PBEsol run on Cu(NO3)2 (P21/c) finished: frontier d-band width = 1.16 eV, largest hopping integral in the frontier d bands = 0.135 eV, electronic dimensionality from the connectivity of the dominant hopping integrals = 2, spread of the on-site energies of the frontier d orbitals = 0.00 eV
PBEsol run on Cu3HgO6H6Cl2 (R-3m, rhombohedral) finished: frontier d-band width = 1.25 eV, largest hopping integral in the frontier d bands = 0.177 eV, electronic dimensionality from the connectivity of the dominant hopping integrals = 2, spread of the on-site energies of the frontier d orbitals = 0.00 eV
PBEsol run on CuSeO4 (P4/n, tetragonal) finished: frontier d-band width = 0.69 eV, largest hopping integral in the frontier d bands = 0.060 eV, electronic dimensionality from the connectivity of the dominant hopping integrals = 2, spread of the on-site energies of the frontier d orbitals = 0.00 eV
r2SCAN run on CuAgCs2F5 (I4mm, tetragonal), bands: r2scan finished: frontier d-band width = 0.67 eV, largest hopping integral in the frontier d bands = 0.088 eV, electronic dimensionality from the connectivity of the dominant hopping integrals = 2, spread of the on-site energies of the frontier d orbitals = 0.00 eV
PBEsol run on VOF2 (Cc, monoclinic) finished: frontier d-band width = 5.12 eV, largest hopping integral in the frontier d bands = 0.556 eV, electronic dimensionality from the connectivity of the dominant hopping integrals = 3, spread of the on-site energies of the frontier d orbitals = 3.03 eV
PBEsol run on ZnCu2O3 (I-4m2, tetragonal) finished: frontier d-band width = 1.59 eV, largest hopping integral in the frontier d bands = 0.162 eV, electronic dimensionality from the connectivity of the dominant hopping integrals = 2, spread of the on-site energies of the frontier d orbitals = 0.00 eV
PBEsol run on BeCu2O3 (I-4m2, tetragonal) finished: frontier d-band width = 1.47 eV, largest hopping integral in the frontier d bands = 0.156 eV, electronic dimensionality from the connectivity of the dominant hopping integrals = 2, spread of the on-site energies of the frontier d orbitals = 0.00 eV
PBEsol run on V2SnO5 (Pmmn, orthorhombic) finished: frontier d-band width = 1.17 eV, largest hopping integral in the frontier d bands = 0.147 eV, electronic dimensionality from the connectivity of the dominant hopping integrals = 2, spread of the on-site energies of the frontier d orbitals = 0.00 eV